formula; case; theory; remark; orders of magnitude in uptake-rate ratio, oxidized Cu over SiO2, at 250 °C; orders of magnitude in uptake-rate ratio, oxidized Cu over SiO2, at 400 °C; orders of magnitude in uptake-rate ratio, oxidized Cu over SiO2, at 550 °C
Cu2O(100) at a bridging OH coverage of 5.6 nm⁻² (a proxy for the native oxide on Cu) versus amorphous SiO2 at a surface OH coverage of 4.1 nm⁻²; "initial uptake of MoCl5 after the inhibitor trimethoxy(propyl)silane (100 Pa; a layer with a one-molecule gap in each cell wherever it stays), precursor at 10 Pa"; transition-state theory on optB88-vdW//r²SCAN+rVV10 (no better than guessing on published processes); "r2SCAN+rVV10 missed its lab check on sticking probabilities; first steps on ideal surfaces, not a film's selectivity; one patch of a glass that a learned potential made; the slab has a lower form; this approach missed its lab check on selectivity; uptake on SiO2 may be too low; uptake on oxidised Cu may be too high"; 2.3; 2.9; 1.0